Computed values

crystal, symmetry, method, result
Cs2 S4 Si1 Zn1, #5, r²SCAN+rVV10, E_form -1.26 eV atom⁻¹
B1 Cs1 Na2 Se3, #59, r²SCAN+rVV10, E_form -1.01 eV atom⁻¹
H4 Na2 Pd1, #123, DD-r²SCANH with spin-orbit coupling, "smallest vertical gap relative to the band gap Eg, both from DD-r2SCANH 0.48 eV"
Ag3 Mn4 Y1, #123, r2SCAN meta-GGA, atomic volume 17.8 Å3/atom